First-principles data

Q: What does transition-state theory on optB88-vdW//r²SCAN+rVV10 give for the reaction Ge-H* + Hf(NMe2)4 → Ge-Hf(NMe2)3* + HNMe2 (Hf(NMe2)4 = tetrakis(dimethylamido)hafnium) on Si0.5Ge0.5(100)-(2×1), with one H on each dimer atom (1.22 nm² cell, gas at 10 Pa) (remark: r2SCAN+rVV10 missed its lab check on sticking probabilities; one random arrangement of the alloy)?
A: The Ea(from adsorbed state, 250 °C) in the Arrhenius rate law is 0.29 eV, the log10 of the surface reaction rate constant relative to the adsorbed state, k in s⁻¹, T = 250 °C is 9.8, the base-10 logarithm of the reverse rate coefficient in s⁻¹ at 250 °C is 10.1 and the log10 of the reactive uptake coefficient at 250 °C is -1.8.

Task: estimate the transition-state theory on optB88-vdW//r²SCAN+rVV10 result for the reaction O-H* + MoO2Cl2 → O-MoO2Cl* + HCl at a full inhibitor layer of aniline (bound by aniline + OH* → C6H6N* + H2O; 3.4 per nm²) on amorphous SiO2 with 4.1 OH per nm² (1.45 nm² cell, gas at 10 Pa) (remark: not checked against measurements; one patch of a glass that a learned potential made; the slab has a lower form; with estimated vibrations).
Answer: Ea(from adsorbed state, 400 °C) in the Arrhenius rate law 1.76 eV, log10 of the surface reaction rate constant relative to the adsorbed state, k in s⁻¹, T = 400 °C -0.8, base-10 logarithm of the reverse rate coefficient in s⁻¹ at 400 °C 3.4 and log10 of the reactive uptake coefficient at 400 °C -13.1